{"compound": "ordered Al2S2Te0.5Se0.5", "space_group": "Cm", "system": "(100) in-plane biaxial strain of -3%", "method": "rVV10", "remark": "without LO-TO splitting", "highest zone-center phonon [cm⁻¹]": 494}
{"compound": "ordered InP0.75As0.25", "space_group": "R-3m", "method": "GFN1-xTB (tight binding)", "volume [Å³ per atom]": 19.8}